Calculated properties

- isolated neutral O–Hg atom pair, lowest electronic state found, relative to the separate atoms: scalar-relativistic r2SCAN (remark: not checked against measurements) interaction energy (1.1 Å apart) 40.77 eV, interaction energy (1.2 Å apart) 23.84 eV, interaction energy (1.3 Å apart) 13.39 eV, interaction energy (1.4 Å apart) 7.078 eV, interaction energy (1.5 Å apart) 3.374 eV, interaction energy (1.6 Å apart) 1.305 eV
- isolated neutral He–Pb atom pair, lowest electronic state found, relative to the separate atoms: scalar-relativistic ωB97M-V (remark: not checked against measurements; lacks spin-orbit coupling, which matters here) interaction energy (1.2 Å apart) 12.20 eV, interaction energy (1.3 Å apart) 8.135 eV, interaction energy (1.4 Å apart) 5.457 eV, interaction energy (1.5 Å apart) 3.676 eV, interaction energy (1.6 Å apart) 2.480 eV, interaction energy (1.8 Å apart) 1.120 eV
- an isolated pair of neutral Mg and Y atoms, lowest electronic state found, relative to the separate atoms: scalar-relativistic Hartree-Fock (remark: not checked against measurements) interaction energy (0.5 Å apart) 981.3 eV, interaction energy (0.6 Å apart) 554.9 eV, interaction energy (0.7 Å apart) 329.5 eV, interaction energy (0.8 Å apart) 210.0 eV, interaction energy (0.9 Å apart) 142.3 eV, interaction energy (1 Å apart) 100.2 eV
- isolated neutral He–Pt atom pair, lowest electronic state found, relative to the separate atoms: scalar-relativistic Hartree-Fock (remark: not checked against measurements) interaction energy (0.1 Å apart) 9525.7 eV, interaction energy (0.125 Å apart) 6492.4 eV, interaction energy (0.15 Å apart) 4620.5 eV, interaction energy (0.2 Å apart) 2553.8 eV, interaction energy (0.25 Å apart) 1558.0 eV, interaction energy (0.3 Å apart) 1023.6 eV
- isolated neutral Au–Hg atom pair, lowest electronic state found, relative to the separate atoms: scalar-relativistic CCSD(T) (remark: not checked against measurements; less sure, as one determinant describes the pair poorly) interaction energy (1.2 Å apart) 161.9 eV
- isolated neutral Ru–Cs atom pair, lowest electronic state found, relative to the separate atoms: scalar-relativistic r2SCAN (remark: not checked against measurements) interaction energy (2.4 Å apart) -0.764 eV
- an isolated pair of neutral Ar and Kr atoms, lowest electronic state found, relative to the separate atoms: scalar-relativistic ωB97M-V (remark: the same calculation in r2SCAN missed its lab check on noble gases' repulsion below 80 eV) interaction energy (3 Å apart) 0.168 eV, interaction energy (3.25 Å apart) 0.048 eV, interaction energy (3.5 Å apart) 0.004 eV
- isolated neutral Cu–Ru atom pair, lowest electronic state found, relative to the separate atoms: scalar-relativistic Hartree-Fock (remark: not checked against measurements) interaction energy (2.2 Å apart) 0.623 eV
- isolated neutral Ti–Cr atom pair, lowest electronic state found, relative to the separate atoms: scalar-relativistic CCSD(T) (remark: not checked against measurements) interaction energy (1.2 Å apart) 16.71 eV, interaction energy (1.3 Å apart) 8.396 eV, interaction energy (1.8 Å apart) -0.611 eV
- isolated neutral Ga–Rb atom pair, lowest electronic state found, relative to the separate atoms: scalar-relativistic CCSD(T) (remark: not checked against measurements) interaction energy (0.4 Å apart) 3504.6 eV, interaction energy (0.45 Å apart) 2503.2 eV, interaction energy (0.5 Å apart) 1829.3 eV, interaction energy (0.6 Å apart) 1048.2 eV, interaction energy (0.7 Å apart) 579.6 eV, interaction energy (0.8 Å apart) 337.3 eV
- isolated neutral C–Tl atom pair, lowest electronic state found, relative to the separate atoms: scalar-relativistic Hartree-Fock (remark: not checked against measurements; lacks spin-orbit coupling, which matters here) interaction energy (1.4 Å apart) 11.08 eV, interaction energy (1.5 Å apart) 7.077 eV, interaction energy (1.6 Å apart) 3.991 eV, interaction energy (1.8 Å apart) 0.376 eV, interaction energy (2 Å apart) -1.179 eV
- isolated neutral Mo–Xe atom pair, lowest electronic state found, relative to the separate atoms: scalar-relativistic MP2 (remark: not checked against measurements; less sure, as one determinant describes the pair poorly) interaction energy (2.2 Å apart) 3.218 eV